Computed values

rMS-RPBEl gives Hf2Ti3CN4 [I4mm] a density of electronic states g(E) within roughly 0.2 eV on either side of the Fermi level of 0.368 states/eV per atom. r²SCAN gives the point defect H_N (site 3 of 3) in Hf6TiC4N3 [R3m] (1-in-12 replacement) a length of lattice vector a of 3.228 Å, a c-axis lattice parameter of 55.01 Å, an average of the 6 shortest interatomic distances from the doping site of 2.350 Å and a relative change in volume per atom of 0.005 %. GGA-PBEsol predicts that Ba8ZnHg3As2P6 [P1] has a mean atomic volume of 30 A^3/atom. GGA-PBEsol predicts that a (100)-oriented surface of Gd2Te3 [Pnma] (film 17.9 angstroms in thickness) has a highest spin magnetic moment among all atomic sites of 6.972 μ_B. r²SCAN predicts that the neutral point defect F_i in NaInTiF6 [P312] (cell size N_atoms = 27) has a net spin magnetization integrated over the cell of 1 μ_B. Experimentally, undoped ScCuO2 (phase not stated) has an optical gap of 3.3 eV. rSCAN predicts that the point defect W_Sc in hexagonal delafossite ScCuO2 (1-in-8 replacement) has a calculated widest band gap in the vicinity of the Fermi level of 1.006 eV and a calculated highest occupied to lowest unoccupied eigenvalue gap of 1.006 eV. PET-MAD-S 1.6 (machine-learned potential) predicts that Na6AsBi [P-6m2] has a mean atomic volume of 28 A^3/atom. rVV10 gives ordered SiSe0.75S0.25 [C2] a mean atomic volume of 26 A^3/atom. SG4 gives MgTi5 [P-6m2] a density of electronic states g(E) within roughly 0.2 eV on either side of the Fermi level of 1.040 states/eV per atom. HSE gives Ta3Si2 [P4/mbm] a density of electronic states g(E) within roughly 0.4 eV on either side of the Fermi level of 0.421 states/eV per atom. DFT-LDA predicts that the point defect Ca_Pt in 1T-PtTe2 (1-in-18 replacement) (remark: doubtful: it includes the strain energy of another functional's geometry) has a substitution energy of -0.2 eV. GGA-PBEsol gives Ti3Co2Ni2Zn [Cm] a mean atomic volume of 12 A^3/atom. DFT-LDA predicts that a sheet of HfSn2S2Se4 [C2/m] (2 layers) has an IP of 6.0 eV. PET-MAD-S 1.6 (machine-learned potential) predicts that Ba2SrCd6N6 [P-31m] has a mean atomic volume of 18 A^3/atom. PET-OMAD-S (machine-learned potential) gives CdIn4As4Se [R3m] a c44 of 20.15 GPa, a Voigt-Reuss-Hill Poisson ratio ν_VRH of 0.307, a longitudinal wave speed c_L in a polycrystal of 3.894 km/s, a transverse elastic wave velocity in the polycrystal of 2.055 km/s and an elastic-constant Debye temperature T_D of 224.5 K. DFT-LDA gives the point defect As_Ge (next to 5 Ge, 2 Mo and 3 Ti) in TiMo2Ge6 [C222] (1-in-24 replacement) a density of electronic states g(E) within roughly 0.4 eV on either side of the Fermi level of 0.417 states/eV per atom.